Fe4CoSn2 [R-3m], at 3 GPa by r²SCAN => volume change -2.090 %
trigonal HfZr2SiC4 [P3m1], external pressure of 5 GPa by HSE06 => volume change -2.875 %
CB4Cl6O [R3m], at 1.5 GPa by HSE06+D3 => volume change -13.57 %
trigonal Ga6NP4As [P3m1], external pressure of 7.5 GPa by r²SCAN => volume change -6.858 %
hexagonal Mn3Ge [P63/mmc], external pressure of 4 GPa by GGA-PBEsol => volume change -1.832 %
trigonal ordered In0.875Ga0.125Te0.375Se0.625 [P3m1], external pressure of 3 GPa by HSE06+D3 => volume change -9.779 %
hexagonal TiNi3SiGe [P-6m2], external pressure of 6 GPa by r²SCAN => volume change -3.232 %
tetragonal Fe4Co2PdNi [P4mm], external pressure of 6 GPa by GGA-PBEsol => volume change -2.653 %